Calculated properties

Cd2SnGeP4 in I-4
functional: r²SCAN
min. optical phonon freq. at Γ (imag. as negative): 61.93 cm-1

Hf2GaN in R3m, under 10 GPa pressure
functional: PBEsol
resistivity ρ at 300 K: 19.3 μΩ cm

ZrTi3S8 in R-3m
functional: GFN1-xTB (tight binding)
cell volume per atom: 19.7 A^3/atom

SnGe3S4 in Pm, (001) plane strained biaxially by +1.2%
functional: r²SCAN+rVV10
longest Sn–neighbour distance in the first coordination sphere: 2.646 angstrom
out-of-plane strain normal to (001): -0.664 %

VAu in P4/nmm, fixed TiAu cell
functional: r²SCAN+rVV10
mean density of states in a window of roughly ±0.2 eV centred on E_F: 0.694 states/eV per atom
mean magnitude of the group velocity on the Fermi surface: 3.645 10⁵ m/s
spin polarisation in the vicinity of the Fermi level: 22.29 %
highest spin magnetic moment among all atomic sites: 0.956 μ_B

TiPt2S2Se4 in P3m1, (0001) plane strained biaxially by -0.5%
functional: rVV10
min. optical phonon freq. at Γ (imag. as negative): 26.44 cm-1

Ba4SrTe5 in R-3m, +1.2% [0001] uniaxial strain
functional: PBEsol
total energy per atom referenced to zero strain: 0.580 meV per atom
applied uniaxial stress (σ > 0 for tension): 0.386 GPa

Sr2Sc2O5 in P4/mmm
functional: SCAN+rVV10
E_form: -3.52 eV/atom

TiNb2TaC4 in Pmm2
functional: PBEsol
a: 3.120 angstrom
b-axis length: 4.408 angstrom
unit-cell edge length c: 6.244 angstrom
D_calc: 8.945 g/cc
average nearest-neighbor distance ⟨d_NN⟩: 2.189 angstrom

MoZn2Al in P4/mmm
functional: PET-OMAD-S (machine-learned potential)
remark: without LO-TO splitting
top zone-centre optical mode: 337 cm-1

BaY in P-6m2
functional: r²SCAN
cell volume per atom: 42.8 A^3/atom

ε-Cu3Sn in Pmmn, +1.6% biaxial strain in the (001) plane, other dimensions held
functional: r²SCAN
mean density of states in a window of roughly ±0.2 eV centred on E_F: 0.260 states/eV per atom
total energy per atom referenced to zero strain: 6.056 meV per atom
mean biaxial stress (tension positive): 4.167 GPa

AsSBr in P6_3mc
functional: PET-OMat-S+D3(BJ) (machine-learned potential)
min. optical phonon freq. at Γ (imag. as negative): 24.85 cm-1

TiGeO4 in I-4m2, +2% biaxial strain in (001), no Poisson relaxation
functional: r²SCAN
total energy per atom referenced to zero strain: 11.68 meV per atom
mean biaxial stress (tension positive): 8.575 GPa

Zn3Se2Te in P3m1
functional: Stillinger-Weber (force field)
min. optical phonon freq. at Γ (imag. as negative): 33.59 cm-1

MoPt2 in Immm, -1% [100] uniaxial strain
functional: r²SCAN
min. optical phonon freq. at Γ (imag. as negative): 108.2 cm-1